Crystal	Case	Theory	Remark	Vacuum level offset ΔE_vac (positive polar face minus negative polar face) [eV]
a free-standing (101) film of 8 cation layers cut from polar orthorhombic (Pca21) Hf0.5Zr0.5O2	polar axis c, Hf and Zr in alternate planes, 1×2 cell, with 3 × (OH⁻ added on the positive face and H⁺ added on the negative face) per 74 Å² cell	LDA on r2SCAN+rVV10 geometries	not checked against measurements; sensitive to the arrangement of H	0.97
vacuum-separated ZrO2 (101) slab containing 8 cation planes and constructed from the non-centrosymmetric orthorhombic structure (space group Pca2_1)	P ∥ c, 4 H2O(ads) per face and 1 H⁺ transferred (+ face → − face) per 37 Å² cell	PBEsol on r2SCAN+rVV10 geometries	not checked against measurements; some molecules are loosely bound and turn easily; sensitive to the arrangement of H	1.09